DFT results

Q: What does r2SCAN molecular dynamics give for one impact of a neutral 15 eV Ar atom on rearranged form of amorphous Al2O3 with F (incident along the normal, aimed at a point 0.1 Å from the highest Al atom, on a line that passes 0.84 Å from F 1.3 Å above the top and 0.10 Å from Al at the top, slab at 0 K) (remark: one trajectory, not a mean; a learned potential made the glass)?
A: The maximum F recoil energy in the slab is 7.91 eV.

Task: estimate the r2SCAN molecular dynamics result for one impact of a neutral 25 eV Ar atom on H-terminated Si(100)-(2×1) with 3.4 H per nm² replaced by F (incident along the normal, on a line that passes 1.44 Å from F 1.5 Å above the top and 1.75 Å from Si at the top, slab at 0 K) (remark: one trajectory, not a mean).
Answer: maximum F recoil energy in the slab 3.83 eV